Simulation summary

Within r2SCAN meta-GGA, a (100) film of Na2Tl3Br5 (about 13 Å thick (on the ordered crystal's own axes), with Ag for the outermost Tl) is found to have an electron affinity of 3.8 eV. Within HSE06 hybrid DFT, CaCoGa4 (Pmma) (remark: doubtful: it includes the strain energy of another functional's geometry) is found to have a formation energy of -0.3 eV per atom. Within r2SCAN+SOC, titanium at the tantalum position in tetragonal Ta2Co (I4/mcm) (1/16 substitution) is found to have a density of states within about 0.4 eV of the Fermi level of 0.885 states/eV per atom. Y substituting for Pu in PuGe3 (P4/mmm) (1 in 8) was studied in DFT (PBEsol), where its density of states within about 0.4 eV of the Fermi level equals 1.101 states/eV per atom, its spin polarisation near the Fermi level equals 10.56 %, its net spin moment of the cell equals 5.074 μB and its largest spin moment on one atom equals 4.594 μB.